First-principles data

formula	symmetry	case	method	result
BaMg2LaFe	P4/mmm, tetragonal	(001) in-plane biaxial strain of -1%	AM05	density of electronic states g(E) within roughly 0.2 eV on either side of the Fermi level 0.889 states/eV per atom
Ga5Al3Se5S3	P3m1, trigonal	external pressure of 3 GPa	rev-vdW-DF2	computed E_gap 0.7 eV